Cl at a vacancy of Os near Os on Al's site in AlOs (Pm-3m) was studied in r²SCAN, where its Δr(Cl, nearest ideal Os site) equals 0.71 Å.